DFT results

We ran r2SCAN on HSE06 geometries on a technetium-on-zinc substitution in zincite (zinc monoxide) (charge +1, spin 2, about Cs symmetry, nucleus: Zn with 4 O at 1.95 to 2.01 Å, 3.06 Å from the atom with the most spin) (remark: the isotropic part lacks core polarization) and found that its a_iso(⁶⁷Zn) is 4.39 MHz and its b(⁶⁷Zn) (hyperfine convention A∥ = a + 2b) is 0.12 MHz.